DFT results

Gd₂O₂Se in P3̄m1, No. 164 / r²SCAN / rms displacement along one axis at 298 K (Gd): 0.065 Å / rms displacement along one axis at 298 K (O): 0.076 Å / rms displacement along one axis at 298 K (Se): 0.074 Å
K₂PbCuN₆O₁₂ in Fmmm, No. 69 / r²SCAN / rms displacement along one axis at 298 K (K): 0.217 Å / rms displacement along one axis at 298 K (Pb): 0.113 Å / rms displacement along one axis at 298 K (Cu): 0.116 Å / rms displacement along one axis at 298 K (N): 0.136 Å / rms displacement along one axis at 298 K (O): 0.171 Å
Cu6TaNbS8 in P-4m2 / r²SCAN / rms displacement along one axis at 298 K (Cu): 0.121 Å / rms displacement along one axis at 298 K (Ta): 0.077 Å / rms displacement along one axis at 298 K (Nb): 0.077 Å / rms displacement along one axis at 298 K (S): 0.098 Å
gamma-MoC in P-6m2 / r²SCAN / rms displacement along one axis at 298 K (Mo): 0.038 Å / rms displacement along one axis at 298 K (C): 0.056 Å
Co(VO)₂(PO₄)₂·4H₂O in P1̄, No. 2 / r²SCAN+U / rms displacement along one axis at 298 K (Co): 0.108 Å / rms displacement along one axis at 298 K (V): 0.074 Å / rms displacement along one axis at 298 K (H): 0.179 Å / rms displacement along one axis at 298 K (P): 0.077 Å / rms displacement along one axis at 298 K (O): 0.112 Å
AlZn₂CuTe₄ in I4̄2m, No. 121 / r²SCAN+rVV10 / rms displacement along one axis at 298 K (Cu): 0.127 Å / rms displacement along one axis at 298 K (Zn): 0.120 Å / rms displacement along one axis at 298 K (Al): 0.106 Å / rms displacement along one axis at 298 K (Te): 0.101 Å
VZrO₄ in P2/c, No. 13 / r²SCAN+U / rms displacement along one axis at 298 K (Zr): 0.056 Å / rms displacement along one axis at 298 K (V): 0.057 Å / rms displacement along one axis at 298 K (O): 0.069 Å
Sc4Ir7Ge6 in Im-3m / r²SCAN / rms displacement along one axis at 298 K (Sc): 0.093 Å / rms displacement along one axis at 298 K (Ir): 0.058 Å / rms displacement along one axis at 298 K (Ge): 0.064 Å
NiBa₃O₄ in R3̄, No. 148 / r²SCAN+U / rms displacement along one axis at 298 K (Ba): 0.095 Å / rms displacement along one axis at 298 K (Ni): 0.092 Å / rms displacement along one axis at 298 K (O): 0.112 Å
GaF₃ in R3̄c, No. 167 / r²SCAN / rms displacement along one axis at 298 K (Ga): 0.070 Å / rms displacement along one axis at 298 K (F): 0.097 Å
BaLa2CoS5 in I4/mcm / r²SCAN / rms displacement along one axis at 298 K (Ba): 0.113 Å / rms displacement along one axis at 298 K (La): 0.086 Å / rms displacement along one axis at 298 K (Co): 0.091 Å / rms displacement along one axis at 298 K (S): 0.103 Å
AlCuP₂Se₆ in R3, No. 146 / r²SCAN+rVV10 / rms displacement along one axis at 298 K (Cu): 0.170 Å / rms displacement along one axis at 298 K (Al): 0.117 Å / rms displacement along one axis at 298 K (P): 0.104 Å / rms displacement along one axis at 298 K (Se): 0.117 Å
CoF2 in P42/mnm / r²SCAN+U / rms displacement along one axis at 298 K (Co): 0.082 Å / rms displacement along one axis at 298 K (F): 0.109 Å
Ca5Ga3 in I4/mcm / r²SCAN / rms displacement along one axis at 298 K (Ca): 0.128 Å / rms displacement along one axis at 298 K (Ga): 0.122 Å
Nd₃NaGeS₇ in P6₃, No. 173 / r²SCAN / rms displacement along one axis at 298 K (Na): 0.098 Å / rms displacement along one axis at 298 K (Nd): 0.086 Å / rms displacement along one axis at 298 K (Ge): 0.083 Å / rms displacement along one axis at 298 K (S): 0.089 Å
ZnO in F-43m / r²SCAN / rms displacement along one axis at 298 K (Zn): 0.087 Å / rms displacement along one axis at 298 K (O): 0.084 Å
Cd₂TeS in I4̄2d, No. 122 / r²SCAN+rVV10 / rms displacement along one axis at 298 K (Cd): 0.146 Å / rms displacement along one axis at 298 K (Te): 0.129 Å / rms displacement along one axis at 298 K (S): 0.124 Å
HgSbP in P3m1, No. 156 / r²SCAN+rVV10 / rms displacement along one axis at 298 K (Hg): 0.133 Å / rms displacement along one axis at 298 K (Sb): 0.113 Å / rms displacement along one axis at 298 K (P): 0.115 Å
In₃CsO₅ in Pnma, No. 62 / r²SCAN / rms displacement along one axis at 298 K (Cs): 0.126 Å / rms displacement along one axis at 298 K (In): 0.082 Å / rms displacement along one axis at 298 K (O): 0.096 Å
Y2O2(O2) in C2/m / r²SCAN / rms displacement along one axis at 298 K (Y): 0.065 Å / rms displacement along one axis at 298 K (O): 0.078 Å
cubic FeNaCs₂Cl₆ / r²SCAN+U+rVV10 / rms displacement along one axis at 298 K (Cs): 0.143 Å / rms displacement along one axis at 298 K (Na): 0.132 Å / rms displacement along one axis at 298 K (Fe): 0.107 Å / rms displacement along one axis at 298 K (Cl): 0.142 Å
Zn2SiO4 in Pbca / r²SCAN / rms displacement along one axis at 298 K (Zn): 0.088 Å / rms displacement along one axis at 298 K (Si): 0.070 Å / rms displacement along one axis at 298 K (O): 0.088 Å
Mn₄Cu₃SrO₁₂ in Im3̄, No. 204 / r²SCAN+U / rms displacement along one axis at 298 K (Sr): 0.058 Å / rms displacement along one axis at 298 K (Cu): 0.064 Å / rms displacement along one axis at 298 K (Mn): 0.050 Å / rms displacement along one axis at 298 K (O): 0.067 Å
Zr2Pd2GaSb in I-42d / r²SCAN / rms displacement along one axis at 298 K (Zr): 0.068 Å / rms displacement along one axis at 298 K (Pd): 0.072 Å / rms displacement along one axis at 298 K (Ga): 0.078 Å / rms displacement along one axis at 298 K (Sb): 0.069 Å